Calculated properties

DFT-r2SCAN predicts that HfMn2 (P63/mmc) has an electrons per atom (filled shells, Hf 5d) of 3.2, a band centre from the Fermi level (filled shells, Hf 5d) of -1.85 eV, an electrons per atom (filled shells, Mn 3d) of 5.7 and a band centre from the Fermi level (filled shells, Mn 3d) of -2.69 eV. DFT-r2SCAN gives GeNb(PO4)3 (R3c, No. 161) an electrons per atom (filled shells, Ge 4s) of 0.5, a band centre from the valence band top (filled shells, Ge 4s) of -9.98 eV, an electrons per atom (filled shells, Ge 4p) of 1.0, a band centre from the valence band top (filled shells, Ge 4p) of -6.74 eV, an electrons per atom (filled shells, Nb 4d) of 2.5 and a band centre from the valence band top (filled shells, Nb 4d) of -4.69 eV. r2SCAN+rVV10 predicts that C10H12CdCl2CuN4O7 (P-1, No. 2) has an electrons per atom (filled shells, Cl 3p) of 5.7 and a band centre from the valence band top (filled shells, Cl 3p) of -1.32 eV. DFT-r2SCAN predicts that LuAgW2O8 (C2/m, No. 12) has an electrons per atom (filled shells, Ag 4d) of 9.9, a band centre from the valence band top (filled shells, Ag 4d) of -1.12 eV, an electrons per atom (filled shells, Lu 5d) of 1.1, a band centre from the valence band top (filled shells, Lu 5d) of -3.81 eV, an electrons per atom (filled shells, Lu 4f) of 14 and a band centre from the valence band top (filled shells, Lu 4f) of -2.35 eV. r2SCAN+rVV10 predicts that rock-salt PbSe has an electrons per atom (filled shells, Pb 6s) of 1.9, a band centre from the valence band top (filled shells, Pb 6s) of -7.59 eV, an electrons per atom (filled shells, Pb 6p) of 1.6, an electrons per atom (filled shells, Se 4p) of 4.6 and a band centre from the valence band top (filled shells, Se 4p) of -2.51 eV. r2SCAN+rVV10 predicts that Zr5Te6 (P-3m1, No. 164) has an electrons per atom (filled shells, Zr 4d) of 3.2, a band centre from the Fermi level (filled shells, Zr 4d) of -2.49 eV, an electrons per atom (filled shells, Te 5s) of 1.7, a band centre from the Fermi level (filled shells, Te 5s) of -12.17 eV, an electrons per atom (filled shells, Te 5p) of 4.3 and a band centre from the Fermi level (filled shells, Te 5p) of -3.90 eV. DFT-r2SCAN predicts that La2MgGa3 (Fmmm, No. 69) has an electrons per atom (filled shells, Ga 4p) of 2.4 and a band centre from the Fermi level (filled shells, Ga 4p) of -1.89 eV. DFT-r2SCAN gives LaNi6As4 (P-6m2, No. 187) an electrons per atom (filled shells, La 5d) of 2.5, an electrons per atom (filled shells, La 4f) of 0.2, a band centre from the Fermi level (filled shells, La 4f) of -2.43 eV, an electrons per atom (filled shells, Ni 3d) of 8.9, a band centre from the Fermi level (filled shells, Ni 3d) of -2.13 eV and an electrons per atom (filled shells, As 4s) of 1.6.